Computed values

Compound, Symmetry, System, Method, Remark, Result, experiment
D03 Fe3Ge, -, "substitutional copper on the iron site (next to 8 Fe), dopant: Cu, 16.7%", DFT-PBEsol, -, "lattice constant a 5.639 Å; doped-site bond distance d_avg, averaged over the 8 nearest neighbours 2.444 Å; relative change in volume per atom 0.392 %", -
Hf7TiC8, P4/mmm, "neutral O interstitial, 32-atom cell, from the pure elements", MACE-MPA-0 (machine-learned potential), -, E_form 0.14 eV, -
TiVMo2O10, P4, -, PBEsol+SOC, -, highest spin moment of any atom 0.825 μ_B; maximum on-site orbital magnetic moment (absolute value) 0.036 μ_B, -
2H-SiC, P63mc, -, DSH, -, computed maximum gap around the Fermi energy 3.481 eV; computed energy gap between occupied and unoccupied states 3.481 eV, "band gap 3.3 eV (2H, indirect)"
Cd5S3Se2(010) surface, Imm2, 10.5 Å thick film, r2SCAN+D4, -, VBM depth below vacuum 6.06 eV, -
CaNi4Si2(001) surface, P4_2/mnm, 5.4 Å thick film, DFT-r2SCAN, -, DOS within ~0.2 eV of EF 0.474 states/eV per atom, -
HfCoAs, Pnma, -, mBEEF, -, DOS within ~0.4 eV of EF 0.394 states/eV per atom, -
orthorhombic barium metatitanate, -, "substitutional zirconium on the titanium site, 1/8 substitution", DFT-HSE06, -, computed maximum gap around the Fermi energy 3.816 eV; computed energy gap between occupied and unoccupied states 3.816 eV, "undoped BaTiO3 (perovskite, P4mm): band gap 3.3 eV (approximate)"
AuLi4, I4/m, -, DFT-r2SCAN, -, lattice constant a 6.201 Å; unit cell dimension c 4.155 Å; theoretical density 4.672 g/cm^3; average distance from each atom to its closest neighbor 2.705 Å; average nearest-neighbor distance around Au (CN = 12) 2.797 Å, -
Hf3TiN, Pm-3m, -, SevenNet-0 (machine-learned potential), -, modulus of rigidity (Hill average) 48.66 GPa; Young's modulus E in the Hill approximation 133.5 GPa; elastic constant C11 303.7 GPa; elastic constant C12 108.5 GPa; elastic constant C44 29.31 GPa; Poisson's ratio (Voigt–Reuss–Hill average) 0.372, -
Zr3Mn2Zn(110) surface, P4/mmm, 6.8 Å thick film, WC, doubtful: it includes the strain energy of another functional's geometry, surface energy 2.09 J m-2, -
arsenopyrite-type FeAsSe, -, -, DFT-r2SCAN, -, hole effective mass mh* harmonically averaged over directions 2.045 mₑ, -
CaC6, R-3m, -, optB86b-vdW, -, DOS within ~0.4 eV of EF 0.202 states/eV per atom, -
magnesium indium selenide (MgIn2Se4), P-42m, "neutral antisite indium on the magnesium sublattice, supercell size: 28 atoms, reference: pure elements", DFT-r2SCAN, -, E_form 2.36 eV, -
molybdic anhydride (MoO3), Pnna, "neutral vacant oxygen site (next to 1 Mo), Mo-rich limit, 32-atom supercell", DFT-HSE06, doubtful: it includes the strain energy of another functional's geometry, E_form 1.41 eV, -
HfZrSSe3, Cm, "sheet, 3 layers", rVV10, doubtful, CBM depth below vacuum 5.28 eV, -